{"compound": "Mn2IrRh2PtGa2", "space_group": "P-4m2", "method": "GGA-PBEsol", "lattice parameter along the a axis [Å]": 4.254, "c-axis lattice parameter [Å]": 6.037, "density ρ [g cm⁻³]": 12.80, "average nearest-neighbour interatomic distance [Å]": 2.593, "mean nearest-neighbour (NN) distance of gallium for a coordination number of 14 [Å]": 2.781}
{"compound": "InAl4N5", "space_group": "I-4", "system": "C substituting for N (next to 3 Al and 1 In), 1 in 20", "method": "r²SCAN", "lattice parameter along the a axis [Å]": 7.095, "c-axis lattice parameter [Å]": 4.525, "mean dopant-site bond length (CN = 4) [Å]": 2.023, "relative change in volume per atom [%]": 0.903}